Computed values

formula; case; method; length of the most elongated Cu–Cu bond at 0% strain [Å]; maximum void radius (center to nearest nucleus) at 0% strain [Å]
the Σ7 (321)[-111] symmetric tilt grain boundary in fcc Cu; pulled along its normal at 0 K with the lateral lattice held, 50-site bicrystal 4.4 Å across at its narrowest with boundaries 12 Å apart, 450 eV cutoff, strain counted from the clean bicrystal's length; r2SCAN; 2.59; 1.9